| Crystal | Space group | Functional | ΔH_f [eV/atom] |
|---|---|---|---|
| Ti2TaRu3 | P4/mmm, #123 | PBE | -0.6 |